First-principles data

Task: estimate the r²SCAN result for Hf₃RbN₄ in P6₃mc, no. 186.
Answer: mean atomic volume 13.8 Å^3/atom

Q: What does r²SCAN give for InIrCo₂Sc₁₂Si₂ in Immm, no. 71?
A: The mean atomic volume is 20.2 Å^3/atom.

Task: estimate the r²SCAN result for BaNi30N6 in Cmmm.
Answer: mean atomic volume 12.4 Å^3/atom

Task: estimate the r²SCAN result for CaBe3O4 in Ama2.
Answer: mean atomic volume 9.6 Å^3/atom

Q: What does r²SCAN give for Mn3Rh2AuHg2 in Pmm2?
A: The mean atomic volume is 17.0 Å^3/atom.

Task: estimate the r²SCAN result for Fe₄MnTiSi₂ in R3̄m, no. 166.
Answer: mean atomic volume 11.0 Å^3/atom

Task: estimate the r²SCAN result for Os₆Th₂Sr₂NaSi₆ in I4/mmm, no. 139.
Answer: mean atomic volume 20.9 Å^3/atom

Task: estimate the r²SCAN result for Y₄N₂SF₂ in R3̄m, no. 166.
Answer: mean atomic volume 15.6 Å^3/atom